Computed values

Q: What does r2SCAN meta-GGA give for the (Si_Y + Hf_Y) complex in cubic Y2O3 (charge 0, on the Y site with 6 O at 2.25 to 2.33 Å)?
A: The Bader charge of O (one atom 3.4 Å from the defect's centre) is -1.43 e, the Bader charge of O (one atom 3.8 Å from the defect's centre) is -1.44 e, the Bader charge of Y (one atom 4.0 Å from the defect's centre) is 2.21 e, the Bader charge of Y (one atom 4.4 Å from the defect's centre) is 2.15 e, the Bader charge of O (one atom 4.4 Å from the defect's centre) is -1.45 e and the Bader charge of Y (one atom 4.5 Å from the defect's centre) is 2.16 e.

Task: estimate the PBEsol on rescaled r2SCAN geometries result for the C_Ni–O_Ni defect pair, with both C and O off-center, in NiAl (space group No. 221) (CsCl type structure, 108-site supercell) (remark: not checked against measurements; the lone C has another site of nearly the same energy; may include binding to the vacancies beside the guests; the two sharing one site, which wasn't tried, may be lower; only an order of magnitude, with no vibrational entropy).
Answer: log10 of the equilibrium pairing constant (the pairs' concentration over the product of the lone atoms', all per host atom, in dilute solution at 100 °C) 15.8 and log10 of the equilibrium pairing constant (the pairs' concentration over the product of the lone atoms', all per host atom, in dilute solution at 400 °C) 8.6